First-principles data

| crystal | symmetry | system | experiment | theory | calculated energy gap [eV] |
|---|---|---|---|---|---|
| rhombohedral ordered Ga0.4Al0.6As0.6Sb0.4 | R3m | +1% biaxial strain in the (11-20) plane | - | GGA-PBEsol | 0.00 |
| monoclinic HfS2Se2Ta | Pm | +3% biaxial strain in the (100) plane, other dimensions held | - | PBE+D3(BJ) | 0.00 |
| rhombohedral Cl2Zn | R-3m | - | - | HSE06@PBE | 5.66 |
| CuPt-ordered Ga0.5Al0.5As | - | +3.6% uniaxial strain along [0001], other dimensions held | - | PBE0@PBE | 1.96 |
| ZrS2 | - | sheet | - | HSE06@PBE | 2.21 |
| tetragonal BaHf2O6Pb | P4/mmm | +1.6% biaxial strain in the (001) plane, other dimensions held | - | GGA-PBE | 3.37 |
| monoclinic HfSi6TaV | P2 | - | - | GGA-PBEsol | 0.00 |
| rhombohedral N2NaTa | R-3m | +4.5% biaxial strain in the (0001) plane, other dimensions held | - | HSE06@PBE | 2.60 |
| double perovskite Ba2MoO6Zn | - | - | - | LDA | 2.14 |
| hexagonal AsCl2KSr2 | P-6m2 | - | - | HSE | 1.08 |
| hexagonal Gd2O3 | P-3m1 | -4.5% uniaxial strain along [1-100] | unstrained Gd2O3 (bixbyite, Ia-3): band gap 5.3 eV | HSE06+D3(BJ) | 5.54 |
| tetragonal ordered Sn0.5Ge0.5 | I-4m2 | +3.6% uniaxial strain along [110] | - | GGA-PBEsol | 0.00 |